We ran optB88-vdW//rev-vdW-DF2 on PtCl2 adsorbed on Si-terminated PtSi(011) (axes b < a < c) (remark: the same calculation in rev-vdW-DF2 missed its lab check) and found that its adsorption energy E_ads (negative = bound) is -4.33 eV and its formation energy relative to Pt(s), HCl(g) and H2(g) is -1.70 eV. We ran r²SCAN+rVV10//rev-vdW-DF2 on AlH2(iPr-amd) adsorbed on Cu(111) (iPr-amd: N,N'-diisopropylacetamidinate) (remark: the same calculation in rev-vdW-DF2 missed its lab check; some starts fell apart, so it may be short-lived) and found that its adsorption energy E_ads (negative = bound) is -2.28 eV and its E_form using solid Al and CH4, NH3 and H2 gases as references is 4.90 eV. When atomic F on F-precovered Ir(111) (7.8 F/nm²) (surface cell area 1.03 nm²) is calculated with RPBE//rev-vdW-DF2 (remark: the same calculation in rev-vdW-DF2 missed its lab check on clean surfaces), the adsorption energy E_ads (negative = bound) is -2.98 eV and the ΔΔE_ads vs. clean surface (positive = weaker binding) is 0.20 eV. We ran r²SCAN+rVV10 on HCHO adsorption on OH- and H-covered Si(100)-2×1, one OH and one H per dimer, all OH on the same side of the row (molecular adsorbate, areal density 0.85 nm⁻²) (remark: not checked against measurements; at best metastable, as a reacted form is lower in r2SCAN+rVV10) and found that its adsorption energy (negative if bound) is -0.54 eV. We ran rev-vdW-DF2//r²SCAN+rVV10 on GeH4 on chlorinated m-HfO2(-111) with 2.3 on-top and 6.9 bridge-bonded Cl per nm² (molecular adsorbate, areal density 0.76 nm⁻²) (remark: not checked against measurements) and found that its adsorption energy (negative if bound) is -0.18 eV. When HfCp2Me2 adsorbed on Co(0001), with a full layer of H in fcc hollows (coverage 1.19 per nm², intact) is calculated with rev-vdW-DF2 (remark: not checked against measurements), the adsorption energy (negative if bound) is -0.63 eV. When methyl alcohol adsorbed on a bare (10-10)-oriented AlN substrate (molecular adsorbate, areal density 1.08 nm⁻²) is calculated with rev-vdW-DF2//r²SCAN+rVV10 (remark: not checked against measurements; at best metastable, as a reacted form is lower in r2SCAN+rVV10), the adsorption energy (negative if bound) is -1.48 eV. We ran r²SCAN+rVV10 on CH3 adsorbed on α-cristobalite SiO2(101) with 4.9 × 10¹⁴ single silanols per cm² (molecular adsorbate, areal density 0.61 nm⁻²) (remark: this method missed its lab check) and found that its adsorption energy (negative if bound) is -0.23 eV. When Al2Me6 adsorbed on hydroxylated α-Al2O3(0001), with 15.3 bridging OH per nm² (molecular adsorbate, areal density 0.73 nm⁻²) is calculated with rev-vdW-DF2//r²SCAN+rVV10 (remark: not checked against measurements; partly dissociated, with a bond stretched by over 18%), the adsorption energy (negative if bound) is -1.23 eV. When SiH3(NEt2) adsorbed on bare anatase TiO2(101) (molecular adsorbate, areal density 0.86 nm⁻²) is calculated with ωB97M-V//r²SCAN+rVV10 (remark: not checked against measurements), the adsorption energy (negative if bound) is -1.11 eV. We ran HSE06-D3//r²SCAN+rVV10 on Si2H6/β-Si3N4(0001) with 6.0 F nm⁻² and 6.0 NH nm⁻² (molecular adsorbate, areal density 0.67 nm⁻²) (remark: not checked against measurements) and found that its adsorption energy (negative if bound) is -0.44 eV. When NH3 adsorbed on the amorphous InGaZnO4 surface carrying 6.9 OH per square nanometre (molecular adsorbate, areal density 0.86 nm⁻²) is calculated with RPBE-D3//r²SCAN+rVV10 (remark: not checked against measurements; one small patch, and a learned potential made the glass; the surface is metastable, as it has a lower form), the adsorption energy (negative if bound) is -0.79 eV. When H2O adsorption on OH- and H-covered Ge(100)-2×1, one OH and one H per dimer, all OH on the same side of the row (molecular adsorbate, areal density 0.78 nm⁻²) is calculated with HSE06-D3//r²SCAN+rVV10 (remark: not checked against measurements), the adsorption energy (negative if bound) is -0.66 eV. When Hdmap adsorbed on Si-terminated NiSi2(111) (Hdmap: 1-dimethylamino-2-propanol) is calculated with RPBE//rev-vdW-DF2 (remark: the same calculation in rev-vdW-DF2 missed its lab check), the adsorption energy E_ads (negative = bound) is 0.08 eV and the formation energy w.r.t. CH4(g) + H2O(g) + NH3(g) + H2(g) is 5.72 eV. We ran rev-vdW-DF2 on BH2N(C(CH3)(NCH3))(CH3) adsorbed on Ru(10-15) (remark: this method missed its lab check) and found that its adsorption energy E_ads (negative = bound) is -3.63 eV and its formation energy w.r.t. BH3(g) + NH3(g) + CH4(g) + H2(g) is -0.54 eV. When F atom adsorbed on Mo(110) at a C precoverage of 10.7 nm⁻² (surface cell area 1.12 nm²) is calculated with RPBE//rev-vdW-DF2 (remark: the same calculation in rev-vdW-DF2 missed its lab check on clean surfaces; the surface itself rearranges; the layer rearranges into a lower form than its reference; may include a further rebuilding of the surface), the adsorption energy E_ads (negative = bound) is -5.28 eV and the ΔΔE_ads vs. clean surface (positive = weaker binding) is -0.67 eV.